When Mg/Si co-doped zinc-blende Al0.67Sc0.33N (2.08% Mg and 2.08% Si, as fractions of cation sites) (relaxed lattice parameters and positions (zero stress), one Al30Sc16SiMgN48 SQS, no configurational averaging) is calculated with PBEsol (remark: not checked against measurements), the energy relative to the wurtzite phase is 99.4 meV per formula unit.